Simulation summary

According to DD-RSH-CAM, a cobalt-on-niobium substitution in trigonal lithium niobate (remark: this charge state isn't settled) has a closest cobalt–oxygen distance, charge state +6 of 1.74 Å, a Co displacement from the ideal lattice site, charge state +6 of 1.27 Å, a closest cobalt–oxygen distance, charge state +4 of 1.81 Å, a Co displacement from the ideal lattice site, charge state +4 of 0.81 Å, a closest cobalt–oxygen distance, charge state 0 of 1.83 Å and a Co displacement from the ideal lattice site, charge state 0 of 0.26 Å.
According to r²SCAN, a cobalt-on-barium substitution in rhombohedral barium titanate (remark: this charge state isn't settled) has a closest cobalt–oxygen distance, charge state +2 of 1.79 Å, a Co displacement from the ideal lattice site, charge state +2 of 1.44 Å, a closest cobalt–oxygen distance, charge state 0 of 2.03 Å, a Co displacement from the ideal lattice site, charge state 0 of 1.13 Å, a closest cobalt–oxygen distance, charge state -1 of 2.03 Å and a Co displacement from the ideal lattice site, charge state -1 of 1.05 Å.